Computed values

Calculations on an O atom (bonded to 1 In and 3 Zn; 3.07 Å from the defect) at an O vacancy (charge 0; the missing O was bonded to 1 In, 1 Ga and 1 Zn; nearest metals Ga at 1.7 Å, In at 1.8 Å, Zn at 2.5 Å, Zn at 3.3 Å and Zn at 3.5 Å) in amorphous 1:3:6 indium-gallium-zinc oxide with LAK on r2SCAN geometries (remark: such values missed their lab check; a learned potential made the glass) yield a ¹⁷O quadrupole coupling constant (C_Q) of -2.22 MHz.

Calculations on gaseous MnMe(CO)2 (name: dicarbonyl(methyl)manganese) with PBE0-D3(BJ)//ωB97X-D3(BJ) (remark: not checked against measurements) yield a vertical IE of 7.08 eV, an adiabatic IP of 6.63 eV, an electron affinity at the fixed neutral geometry of 0.99 eV, an adiabatic electron affinity (EA_a) of 1.37 eV and a VDE of the anion of 1.81 eV.

Calculations on C on O's site next to N on O's site in monoclinic HfO2 (space group P21/c) (charge 0, spin 1/2, on the O site with 4 Hf at a mean 2.20 Å and the O site with 3 Hf at a mean 2.08 Å, about C1 symmetry, nucleus: O with 3 Hf at 2.02 to 2.14 Å, 3.1 Å from the atom with the most spin) with r2SCAN on HSE06 geometries (remark: this charge is never the stable one; in a test radical the isotropic part was over 25% off the all-electron value) yield a Fermi contact hyperfine coupling a_iso of ¹⁷O of -5.14 MHz and an electron–nuclear dipolar coupling constant T for ¹⁷O (A∥ = A_iso + 2T) of -1.98 MHz.

With r2SCAN+rVV10, we obtain for one Zn atom on free-standing pristine hexagonal bilayer SiO2 (at the transition state for passing through) a perpendicular distance from the mid-plane of the sheet of 2.22 angstrom, a net atomic charge of Zn from Bader analysis of 0.13 e, a Hirshfeld spin population of Zn, N↑ − N↓ of 0.00 μB, a total magnetic moment of 0 μB, a r_min(Zn–O) of 2.71 angstrom and a r_min(Zn–Si) of 3.12 angstrom.

Calculations on the first intermediate in the aqueous cleavage of the Ge-Si bond of GeH(GeH3)(SiH3)-SiH3 (a cluster model of SiGe) by F⁻ (3 further explicit waters, etchant at 1 mol/L, direct path with no adduct; at this point: with the bond broken and a new group on the center) with B3LYP-D4/C-PCM yield a germanium–silicon separation along the bond to the leaving group of 3.515 angstrom, a new Ge–F bond length of 1.883 angstrom and an entering group–reaction centre–leaving group bond angle of 162 degrees.

Calculations on a Zn atom (bonded to 4 O; 3.59 Å from the defect) at interstitial H (charge +1; as a hydroxyl; nearest metals Zn at 2.4 Å, Ga at 2.5 Å, Ga at 2.5 Å, In at 2.6 Å and In at 3.0 Å) in underdense amorphous InGaZnO4 of density 5.53 g/cm³ with HSE06 on r2SCAN geometries (remark: such values missed their lab check; a learned potential made the glass; the sign means little, as η is near 1) yield a ⁶⁷Zn quadrupolar coupling constant C_Q of 24.2 MHz.

With transition-state theory on optB88-vdW//r2SCAN+rVV10, we obtain for the reaction MoCl5 → MoCl4* + Cl* at a full inhibitor layer of butanoic acid (bound by nPrCOOH + OH* → C4H7O2* + H2O; 4.5 per nm²) on a-Al2O3 slab with 7.2 surface OH per nm² (A = 1.11 nm², P = 10 Pa) (remark: not checked against measurements; from a constrained structure, not a true saddle; one patch of a glass that a learned potential made; the slab has a lower form; with estimated vibrations) a log10 of the forward rate constant from the adsorbed state (s⁻¹) at 400 °C of -13.8.

Calculations on a (100) superlattice of rutile TiO2 and SiO2 (3 and 3 cation planes in turn, stress-free, space group P2/m) with r2SCAN+rVV10 (remark: not checked against measurements) yield an average length of the bonds to titanium of 1.928 angstrom, a shortest Ti bond length of 1.888 angstrom, a CN_eff(Ti) of 5.9, a maximum atomic displacement of Ti relative to its ideal position of 0.22 angstrom, an average length of the bonds to silicon of 1.806 angstrom and a shortest Si bond length of 1.783 angstrom.

With hybrid DFT (HSE06), we obtain for F on O's site next to N on O's site in wurtzite ZnO (space group P63mc) (charge +1, spin 1/2, about Cs symmetry, nucleus: O with 4 Zn at 1.97 to 1.99 Å, 3.16 Å from the atom with the most spin, mean of 2 alike) a Fermi contact hyperfine coupling a_iso of ¹⁷O of -12.5 MHz, an electron–nuclear dipolar coupling constant T for ¹⁷O (A∥ = A_iso + 2T) of -8.32 MHz, a quadrupolar coupling constant χ of oxygen-17 of -0.87 MHz, a nuclear quadrupole coupling asymmetry η of 0.04, an integrated spin magnetization in the atom's Voronoi volume of 0.048 electrons and a net s-electron spin within the atom's projector augmented-wave sphere of 0.002 electrons.

With DFT (r2SCAN), we obtain for an O atom (neighbours Ga at 1.83 Å (which has 2 O), Ga at 1.90 Å (4 O), In at 2.12 Å (5 O); 2.72 Å from the defect) at an O vacancy holding one H (charge 0; as H on metal; the missing O was bonded to 2 In and 1 Ga; nearest metals Ga at 1.9 Å, In at 2.0 Å, In at 2.3 Å, Ga at 3.3 Å and Zn at 3.4 Å) in amorphous 3:2:1 indium-gallium-zinc oxide (remark: not checked against measurements; a learned potential made the glass; it may ionize in a larger cell; this form is never the stable one in HSE06) a ¹⁷O isotropic hyperfine coupling constant of -41.6 MHz, a principal value of A(¹⁷O) with the smallest magnitude of -33.2 MHz, a principal value of A(¹⁷O) with the second-largest magnitude of -33.7 MHz and a principal ¹⁷O hyperfine coupling constant of largest magnitude of -58.0 MHz.

With r2SCAN+rVV10, we obtain for the etch step (*O)3SiF + HF(g) + H2O(g) → (*O)2SiF2 + *OH + H2O(g) (HF breaking the Si-O back bond, with H2O as the proton's relay) on low-cristobalite SiO2(101) surface with 4.9 F per 100 Å² (in-plane cell area of 1.63 nm²) (remark: not checked against measurements; a better way to the gas may need less) a desorption energy of the gas-phase product of 0.64 eV.

With rev-vdW-DF2, we obtain for C2H2 on I-precovered Rh(111) (4.0 I/nm²) (A = 1.01 nm²) a smallest bond length between C of the adsorbate and Rh of the surface of 1.99 angstrom, an internal C-H bond length of the adsorbate of 1.10 angstrom and a d_C–C of the adsorbed species of 1.39 angstrom.

Calculations on dissociative electron ionisation of an isolated IrOCl4 molecule into IrOCl3⁺, atomic chlorine and 2 outgoing electrons with ωB97M-V//ωB97X-D3(BJ) (remark: not checked against measurements) yield a thermodynamic threshold (T = 0 K) of 11.42 eV.

With r2SCAN+rVV10//rev-vdW-DF2, we obtain for N(CH3)2 group transfer from adsorbed Al(N(CH3)2)(C2H5) to the Al-terminated Al3Ti(110) surface leaving adsorbed Al(C2H5) (remark: this method puts whole depositions too far uphill) an energy change of the surface reaction, each species adsorbed on its own of 0.26 eV.

With rev-vdW-DF2 on r2SCAN+rVV10 geometries, we obtain for one H2 molecule in amorphous MgSiO3 network (bottleneck geometry for a single cell: centre to nearest atom of the empty glass 1.98 Å, ring composition 2 Mg, 3 Si and 5 O, shortest guest–glass separation H···O 1.96 Å) (remark: not checked against measurements; a learned potential made the glass; bonds of the glass change) an overall permeation barrier along the optimal minimum-energy path (MEP) through the glass, referenced to the isolated gas species of 0.95 eV and a migration energy E_m (deepest site to the peak of the lowest-barrier path across the glass) of 0.97 eV.

With ωB97M-V/SMD//B3LYP-D4, we obtain for the third transition state in the aqueous cleavage of the Ge-Si bond of Ge(SiH3)(OH)2-SiH3 (a cluster model of SiGe) by F⁻ (2 further explicit waters, etchant at 1 mol/L, associative path; at this point: H transfer) an IAO atomic charge at the Ge centre of 1.34 e and a leaving-silicon IAO charge of -0.04 e.

With rev-vdW-DF2//r2SCAN+rVV10, we obtain for the reaction Hf(NMe2)4 → C8H23HfN4* + H* (by C-H scission; Hf(NMe2)4 = tetrakis(dimethylamido)hafnium) at a full inhibitor layer of 1-hexyne (bound by BuCCH → C6H9* + ½ H2; 6.1 per nm²), less one molecule per cell, on clean (111) surface of copper (supercell area of 1.48 nm²) (remark: not checked against measurements; a surface atom is drawn up, over an unknown barrier; from a constrained structure, not a true saddle) an apparent activation energy relative to the separated reactants of 3.11 eV and an activation barrier from the adsorbed state of 3.81 eV.

Calculations on the Os(0001)/Cu(111) interface (hcp/fcc) (stacking from bottom to top, 13:16 coincidence cell, strain ≤ 1.2%, close-packed rows rotated by 14° from one crystal to the next) with LAK + Landauer transport (remark: the same calculation in r2SCAN missed its lab check; an idealized interface) yield an area-specific resistance of 1.51 fΩ m², a mean reflection coefficient for electrons arriving from the bottom Os layer of 69.0 %, an average reflection probability R for electrons incident from the upper Cu side of 61.2 % and a G/A (Landauer) of 0.4315 ×10¹⁵ S/m².

Calculations on gaseous GeFI3⁺ (doublet, cation of: fluorotriiodogermane) with ωB97X-D3(BJ) yield a maximum I–Ge–I valence angle of 120 degrees.

With r2SCAN+rVV10//rev-vdW-DF2, we obtain for MoCl adsorbed on Mo(321) precovered with 16.2 Si per nm² (1.11 nm² cell) (remark: the same calculation in rev-vdW-DF2 missed its lab check on clean surfaces; an adsorbed state may be short-lived) a shift in adsorption energy vs. the clean surface (positive if weaker) of 0.55 eV.

Calculations on atomic Si overlayer on the Co-Si co-terminated (100) face of CoSi (A = 1.17 nm²) with RPBE//rev-vdW-DF2 (remark: not checked against measurements; at best metastable in rev-vdW-DF2) yield an average formation energy per adsorbed species at 16.2 per square nanometre, relative to SiH4 and H2 in the gas phase of -0.01 eV.

Calculations on the reaction Si(CH3)2(OC(CF3)(CHC(CF3)(O)))* → hfac* + Si(CH3)2* on Ir(111) (hfac: hexafluoroacetylacetonate) with r2SCAN+rVV10//rev-vdW-DF2 (remark: the same calculation in rev-vdW-DF2 missed its lab check) yield a barrier height from the adsorbed reactant to the transition state of 0.84 eV.

With PBEsol on r2SCAN geometries, we obtain for the halfway point of 1/6[11-2] slip on the (111) plane in random fcc Cu0.5Pt0.5 (segregation-free) (remark: not checked against measurements) a γ-surface energy of 241 mJ/m².

Calculations on the gas-phase reaction IrCl(CO)3 → Ir(CO)3 + Cl with ωB97M(2)//PBE0-D3(BJ) (remark: not checked against measurements) yield a molar enthalpy of reaction at 298 K of 396.6 kJ/mol.